Crystal & Symmetry & System & Method & Substitutional energy [eV] \\
\hline
trigonal MoW$_3$S$_3$Se$_5$ & P3m1 & substitutional antimony impurity at the selenium site (SbSe) (site 4 of 5), site fraction 1/15 & MACE-MPA-0+D3(BJ) (machine-learned potential) & 1.7 \\